RbKMg6Cd2P6 (space group Fmm2)
functional: GGA-PBEsol
formation energy per atom: -0.5 eV per atom

Au2CaBaAs2 (space group P-3m1), (11-20) face, 11.1 Å film
functional: GGA-PBEsol
average distance from each atom to its closest neighbor: 2.748 Å
slab thickness between the outermost nuclei: 9.182 Å
shortest nearest-neighbor distance: 2.520 Å

GaIn6P7 (space group Imm2)
functional: r²SCAN
length of lattice vector a: 4.127 Å
b-axis lattice constant: 28.93 Å
lattice constant c: 5.841 Å

Ag3NbSe2Te2 (space group Cmm2), Cd substituting for Ag (site 2 of 2), 1 in 12
functional: r²SCAN
total spin magnetic moment of the cell: 1 Bohr magnetons
largest on-site spin moment: 0.365 Bohr magnetons

InAlCl6 (space group C2), sheet, 2 layers
functional: r2SCAN+rVV10
electron affinity χ: 3.8 eV

WV (space group Fd-3m), (111) face, 14.1 Å film
functional: AM05
N(E) within ~0.2 eV of E_F: 0.930 states/eV per atom

HgRh2IrLa2 (space group C2/m)
functional: HSE
V/N: 20 Å³ per atom

Ta4Al2CN (space group P-3m1), (11-20) surface, 6.0 Å film
functional: GGA-PBEsol
computed band gap: 0.0 eV

SnNb6S8 (space group P-3), neutral point defect O_i, 30-atom cell, from the pure elements
functional: HSE
remark: doubtful: it includes the strain energy of another functional's geometry
defect formation enthalpy ΔH_f: -2.1 eV

MgZr2In (space group P4/mmm), Zn substituting for In, 1 in 8
functional: r²SCAN
length of lattice vector a: 4.419 Å
lattice constant c: 4.424 Å
avg. dopant–NN distance (12 neighbors): 3.084 Å
relative change in volume per atom: -1.075 %

RaAs3 (space group C2/m), point defect La_Ra, 1 in 8
functional: GGA-PBEsol
remark: doubtful: the cell isn't fully relaxed
substitution energy E_sub: -0.3 eV

Sc5Sb4S (space group I4/mmm), (100) face, 6.0 Å film
functional: r²SCAN
N(E) within ~0.2 eV of E_F: 0.578 states/eV per atom

zircon VLuO4
functional: SCAN+rVV10
formation energy per atom: -3.3 eV per atom

Ir2Ni8Zn (space group C2/m)
functional: GGA-PBEsol
N(E) within ~0.4 eV of E_F: 1.518 states/eV per atom
Voigt–Reuss–Hill shear modulus: 105.4 GPa
Young's modulus (Voigt–Reuss–Hill average): 276.5 GPa
polycrystalline Poisson's ratio ν (Hill average): 0.312
longitudinal sound speed in the polycrystalline material: 5.592 km s⁻¹
transverse sound velocity v_t of the polycrystalline aggregate: 2.925 km s⁻¹

Pt9Ti2Sc (space group P4/mmm), neutral point defect H_i, 24-atom cell
functional: GGA-PBEsol
N(E) within ~0.4 eV of E_F: 0.356 states/eV per atom

CrVGe2O8 (space group Imm2)
functional: WC
net magnetization: 0.2 μ_B/atom

BeGeN2 (space group Pna2_1), (100) face, 5.1 Å film
functional: GGA-PBEsol
ionization energy: 5.6 eV

Ti5WC4Si2 (space group P3m1), neutral point defect v_Si (next to 3 Ti and 3 W), 48-atom cell
functional: HSE
N(E) within ~0.4 eV of E_F: 0.283 states/eV per atom

Sb8Se3 (space group C2/m), neutral point defect v_Sb (site 3 of 4), 44-atom cell
functional: rVV10
N(E) within ~0.4 eV of E_F: 0.280 states/eV per atom

Cs4O5At (space group I4), neutral point defect v_Cs, 30-atom cell, from the pure elements
functional: HSE
remark: doubtful: it includes the strain energy of another functional's geometry
defect formation enthalpy ΔH_f: 2.2 eV

Ga2Te5 (space group I4/m), point defect Ni_Ga, 1 in 8
functional: r²SCAN
length of lattice vector a: 8.138 Å
lattice constant c: 6.879 Å
avg. dopant–NN distance (4 neighbors): 2.548 Å
relative change in volume per atom: -0.890 %

Fe6SiSnGe (space group P-6)
functional: SCAN
computed band gap: 0.0 eV

CoRuTiGe (space group F-43m), neutral point defect v_Ru, 32-atom cell
functional: r²SCAN
average outward movement of the atoms coordinating the defect site: -0.093 Å
largest host-atom relaxation distance: 0.117 Å

Fr2CuF6 (space group Fm-3m), neutral O interstitial, 36-atom cell
functional: r2SCAN+rVV10
remark: doubtful: the cells may differ in a second way, such as a distortion that only some of them made, so their differences needn't come from the stated change
N(E) within ~0.4 eV of E_F: 0.241 states/eV per atom

Li2O (space group P4_2/mnm), (001) face, 18.4 Å film
functional: HISS
computed lowest direct band-gap energy E_dir: 5.161 eV

TaTiSr2O6 (space group Fm-3m), point defect Rb_Sr, 1 in 8
functional: r²SCAN
length of lattice vector a: 7.951 Å
avg. dopant–NN distance (12 neighbors): 2.882 Å
relative change in volume per atom: 0.047 %

PuRb2Cl6 (space group P-3m1), (10-10) face, 6.3 Å film
functional: GGA-PBEsol
largest on-site spin moment: 3.939 Bohr magnetons

CuLaSrTe3 (space group P2_1/m), (010) face, 8.7 Å film
functional: HSE
specific surface energy: 0.5 J m⁻²

SrWGaO5 (space group C2/c), (110) surface, 10.3 Å film
functional: r²SCAN
specific surface energy: 0.9 J m⁻²

Pb2AcNaS4 (space group I-4m2)
functional: TASK
conduction-band effective mass: 0.29 m₀

UCu2As2 (space group P-3m1), P substituting for As, 1 in 18
functional: rVV10
remark: doubtful: it includes the strain energy of another functional's geometry
substitution energy E_sub: -0.5 eV

HfTi3C2N2 (space group Pmmm), neutral Hf vacancy, 32-atom cell
functional: rev-vdW-DF2
N(E) within ~0.4 eV of E_F: 0.281 states/eV per atom